Simulation summary

Crystal & Symmetry & Functional & Heat of formation [eV/atom] \\
\hline
Ce$_2$PdIn$_8$ & No. 123 & DFT-PBE & -0.43 \\
Ca$_2$ScAlO$_5$ & No. 46 & DFT (r2SCAN) & -3.41 \\
LaAu$_2$Sn & No. 194 & DFT (r2SCAN) & -0.78 \\
LiYb$_2$In$_3$ & No. 187 & DFT (r2SCAN) & -0.44 \\
U$_4$TiC$_3$ & No. 166 & DFT (r2SCAN) & -0.35 \\
barium monoferrite (BaFe$_2$O$_4$) & No. 36 & r2SCAN+U & -2.17 \\
ordered HfTe$_{0.5}$S$_{1.5}$ & No. 156 & DFT (r2SCAN) & -1.57 \\
Ra2BiO3I & P4/nmm & r2SCAN+rVV10 & -2.16 \\
Na3AgCu2O6 & Pmmm & r2SCAN+rVV10 & -1.02 \\
NiFeO$_3$ & No. 155 & r2SCAN+rVV10 & -1.37 \\
AgNiCoF$_6$ & No. 84 & r2SCAN+U & -1.97 \\
ordered Mg$_{1.5}$Zn$_{1.5}$N$_2$ & No. 155 & hybrid DFT (HSE06) & -0.33 \\